monoclinic NiAl [C2/m, No. 12] was studied in MACE-MPA-0 (machine-learned potential), where its ΔE_mix vs. Fm-3m Al and Fm-3m Ni equals -478.1 meV atom⁻¹.